Computed values

| crystal | space group | system | method | computed band gap [eV] |
|---|---|---|---|---|
| CdI2-type SiS2 | P-3m1 | - | rVV10 | 1.31 |
| LaTa2Fe3 | P4/mmm | spins alternating (110) planes | DFT-PBEsol | 0.00 |
| CaPtGa6 | #123 | ε_biax = +1% in the (001) plane, all other strains zero | DFT-PBEsol | 0.00 |
| NiPb4 | #152 | keeping the NiSn4 lattice | DFT-HSE06 | 0.00 |
| HfV | Pm-3m | spins parallel | PBEsol+SOC | 0.00 |
| Cd4Bi2O | #139 | keeping the Ca4Bi2O lattice | DFT-HSE06 | 0.00 |
| Ni2Mo2Si3Ge | #99 | - | WC | 0.00 |
| UOsB4 | Cmmm | - | DFT-HSE06 | 0.00 |
| In5AsAlP7 | #160 | ε_biax = -3% in the (0001) plane, all other strains zero | OFR2 | 0.00 |
| Ca2V3O8 | #12 | (001) plane strained biaxially by +1.5% | DFT-r2SCAN | 0.35 |
| Sc4NiIn3 | #123 | nonmagnetic calculation | DFT (LDA) | 0.00 |
| SrYCuS2Se | #63 | - | DFT-HSE06 | 2.14 |